Simulation summary

Crystal	Case	Theory	Remark	Result
amorphous SiO2 surface carrying 4.1 × 10¹⁴ OH/cm²	band of the Si-O stretch of OH bonded to Si (mixed with the motion of the slab's own bonds; the lower in wavenumber of 2 such; 2 modes per cell) at the reacting site after the step O-H* + O-HfBr3* → (O)2HfBr2* + HBr (earlier: HfBr4 binds at O-H and loses Br as HBr), in-plane cell area of 1.5 nm²	r²SCAN+rVV10	such values missed their lab check in r2SCAN+rVV10; one small patch, and a learned potential made the glass; the product may have lower forms	ω_harm (lowest mode of the band) 951 1/cm; harmonic frequency ω of the band's highest-frequency mode 977 1/cm; harmonic vibrational frequency for an electric field normal to the surface 977 1/cm; harmonic vibrational frequency (E ∥ surface) 961 1/cm
bare Ru(0001)	band of the in-plane vibration of H bonded to three Ru (mixed with the up-and-down vibration of H bonded to three Ru; the higher in wavenumber of 2 such; 3 modes per cell) at the reacting site after the step SiH3* → SiH2* + H* (earlier: SiH4 dissociates at its bond to H), 1.0 nm² cell	r²SCAN+rVV10	such values missed their lab check in r2SCAN+rVV10; other bonds also changed, which the equation doesn't show; the product may have lower forms	ω_harm (lowest mode of the band) 742 1/cm; harmonic frequency ω of the band's highest-frequency mode 765 1/cm